Within PBEsol+DMFT, VTiZrHfS₈ [P2/m, #10] (constrained to the HfZrTiSnS₈ lattice) is found to have a largest paramagnetic-state d-shell local moment at long times of 1.078 Bohr magnetons, a largest instantaneous d-shell magnetic moment of 1.912 Bohr magnetons and an effective mass enhancement of 2.004.

AgPd₄Mn [P1̄, #2] (constrained to the MnPd₄Cu lattice) was studied in PBEsol+DMFT, where its largest paramagnetic-state d-shell local moment at long times equals 3.997 Bohr magnetons and its largest instantaneous d-shell magnetic moment equals 4.084 Bohr magnetons.

CoTi2O4 [Fd-3m] was studied in PBEsol+DMFT, where its largest paramagnetic-state d-shell local moment at long times equals 2.859 Bohr magnetons and its largest instantaneous d-shell magnetic moment equals 2.890 Bohr magnetons.

MgNbCu4 [F-43m] was studied in PBEsol+DMFT, where its largest paramagnetic-state d-shell local moment at long times equals 0.650 Bohr magnetons, its largest instantaneous d-shell magnetic moment equals 1.976 Bohr magnetons and its effective mass enhancement equals 1.311.